DFT results

* HfO2 in space group Pca2₁ (No. 29), lattice-matched to the polar phase's (001) plane under -1% biaxial strain, in its own preferred orientation by energy: r2SCAN meta-GGA (remark: not checked against measurements) energy difference from the polar Pca2_1 film, E − E_film(Pca2_1) 0.0 meV per formula unit
* polar orthorhombic (Pca21) ZrO2 with Ca on 3.12% of the cation sites and compensating vacancies on 1.56% of the O sites, clamped to the polar phase's (001) plane at 0% biaxial strain, in its own lowest orientation, one quasi-random Zr31CaO63 cell: DFT-LDA (remark: not checked against measurements) energy difference from the polar Pca2_1 film, E − E_film(Pca2_1) 0.0 meV per formula unit
* calcium-doped tetragonal HfO2 (space group P42/nmc) with Ca on 3.12% of its cation sites and compensating vacancies on 1.56% of its O sites, lattice-matched to the polar phase's (001) plane under -1% biaxial strain, own minimum-energy orientation, cation disorder from a single Hf31CaO63 SQS: DFT-LDA (remark: the same calculation in r2SCAN+rVV10 missed its lab check) energy difference from the polar Pca2_1 film, E − E_film(Pca2_1) 48.4 meV per formula unit
* Ti-doped monoclinic Hf0.5Zr0.5O2 (P21/c) with 6.25% of cation sites substituted, lattice-matched to the polar phase's (111) plane under +1% biaxial strain, own minimum-energy orientation, cation disorder from a single Hf15Zr15Ti2O64 SQS: DFT-LDA (remark: not checked against measurements) energy difference from the polar Pca2_1 film, E − E_film(Pca2_1) 17.0 meV per formula unit
* monoclinic (P21/c) ZrO2 with Ge on 6.25% of the cation sites, clamped to the polar phase's (001) plane at -2% biaxial strain, in its own lowest orientation, one quasi-random Zr30Ge2O64 cell: DFT-LDA (remark: not checked against measurements) energy difference from the polar Pca2_1 film, E − E_film(Pca2_1) -34.0 meV per formula unit
* Y:Hf0.5Zr0.5O2 in the antipolar Pbca phase, 6.25 cation% Y, with compensating V_O on 1.56% of O sites, lattice-matched to the polar phase's (001) plane under -1% biaxial strain, own minimum-energy orientation, cation disorder from a single Hf15Zr15Y2O63 SQS: r2SCAN meta-GGA (remark: not checked against measurements) energy difference from the polar Pca2_1 film, E − E_film(Pca2_1) -14.4 meV per formula unit
* Y:ZrO2 in the antipolar Pbca phase, 6.25 cation% Y, with compensating V_O on 1.56% of O sites, lattice-matched to the polar phase's (001) plane under 0% biaxial strain, own minimum-energy orientation, cation disorder from a single Zr30Y2O63 SQS: DFT-LDA (remark: not checked against measurements) energy difference from the polar Pca2_1 film, E − E_film(Pca2_1) -7.4 meV per formula unit
* Si-substituted HfO2 with the tetragonal P42/nmc structure and an Si cation fraction of 6.25%, lattice-matched to the polar phase's (111) plane under -2% biaxial strain, own minimum-energy orientation, cation disorder from a single Hf30Si2O64 SQS: r2SCAN+rVV10 (remark: this method missed its lab check; the tetragonal cell is distorted, and is tetragonal only on average) energy difference from the polar Pca2_1 film, E − E_film(Pca2_1) -59.9 meV per formula unit
* antipolar Pbca phase of HfO2 with 6.25% Ti substitution on the cation sublattice, lattice-matched to the polar phase's (111) plane under -1% biaxial strain, own minimum-energy orientation, cation disorder from a single Hf30Ti2O64 SQS: r2SCAN meta-GGA (remark: not checked against measurements) energy difference from the polar Pca2_1 film, E − E_film(Pca2_1) -17.9 meV per formula unit
* scandium-doped tetragonal ZrO2 (space group P42/nmc) with Sc on 6.25% of its cation sites and compensating vacancies on 1.56% of its O sites, lattice-matched to the polar phase's (111) plane under +2% biaxial strain, own minimum-energy orientation, cation disorder from a single Zr30Sc2O63 SQS: r2SCAN meta-GGA (remark: the same calculation in r2SCAN+rVV10 missed its lab check; the tetragonal cell is distorted, and is tetragonal only on average) energy difference from the polar Pca2_1 film, E − E_film(Pca2_1) 4.9 meV per formula unit
* Al:HfO2 in the antipolar Pbca phase, 6.25 cation% Al, with compensating V_O on 1.56% of O sites, lattice-matched to the polar phase's (001) plane under +1% biaxial strain, own minimum-energy orientation, cation disorder from a single Hf30Al2O63 SQS: r2SCAN meta-GGA (remark: not checked against measurements) energy difference from the polar Pca2_1 film, E − E_film(Pca2_1) 7.6 meV per formula unit
* Ge-substituted Hf0.5Zr0.5O2 with the tetragonal P42/nmc structure and an Ge cation fraction of 6.25%, lattice-matched to the polar phase's (111) plane under -1% biaxial strain, own minimum-energy orientation, cation disorder from a single Hf15Zr15Ge2O64 SQS: GGA-PBEsol (remark: the same calculation in r2SCAN+rVV10 missed its lab check; the tetragonal cell is distorted, and is tetragonal only on average) energy difference from the polar Pca2_1 film, E − E_film(Pca2_1) -9.0 meV per formula unit
* La-doped monoclinic Hf0.5Zr0.5O2 (P21/c) with La on 6.25% of cation sites and charge-compensating vacancies on 1.56% of O sites, lattice-matched to the polar phase's (001) plane under -1% biaxial strain, own minimum-energy orientation, cation disorder from a single Hf15Zr15La2O63 SQS: r2SCAN meta-GGA (remark: not checked against measurements) energy difference from the polar Pca2_1 film, E − E_film(Pca2_1) -17.9 meV per formula unit
* P21/c-ZrO2, lattice-matched to the polar phase's (001) plane under +1% biaxial strain, in its own preferred orientation by energy: HSE06 on r2SCAN+rVV10 geometries (remark: not checked against measurements) energy difference from the polar Pca2_1 film, E − E_film(Pca2_1) -57.0 meV per formula unit
* polar orthorhombic (Pca21) Hf0.5Zr0.5O2 with Ga on 6.25% of the cation sites and compensating vacancies on 1.56% of the O sites, clamped to the polar phase's (001) plane at -2% biaxial strain, in its own lowest orientation, one quasi-random Hf15Zr15Ga2O63 cell: r2SCAN+rVV10 (remark: not checked against measurements) energy difference from the polar Pca2_1 film, E − E_film(Pca2_1) -20.9 meV per formula unit
* polar Pca2₁ ZrO2 containing Sr on 3.12% of cation sites together with compensating O-site vacancies on 1.56% of O sites, lattice-matched to the polar phase's (111) plane under -2% biaxial strain, own minimum-energy orientation, cation disorder from a single Zr31SrO63 SQS: HSE06 on r2SCAN+rVV10 geometries (remark: not checked against measurements) energy difference from the polar Pca2_1 film, E − E_film(Pca2_1) 0.0 meV per formula unit